Calculated properties

formula	symmetry	case	method	result
BaSi2	P6/mmm	+1% uniaxial strain along [11-20], other dimensions held	DFT (LDA)	wavenumber of the lowest-lying optical phonon at the Brillouin zone centre (negative if imaginary) -76.32 1/cm
RbKNaSb	F-43m	-	MACE-MPA-0 (machine-learned potential)	wavenumber of the lowest-lying optical phonon at the Brillouin zone centre (negative if imaginary) 64.12 1/cm
cadmium indium selenide	P-42m	-	DFT-PBEsol	wavenumber of the lowest-lying optical phonon at the Brillouin zone centre (negative if imaginary) 49.90 1/cm
In3AlP2As2	Cmm2	-	DFT-PBEsol	wavenumber of the lowest-lying optical phonon at the Brillouin zone centre (negative if imaginary) 53.66 1/cm; κl,avg (300 K) 16.82 W/m·K; average lattice thermal conductivity of the isotopically pure crystal at 300 K 16.85 W/m·K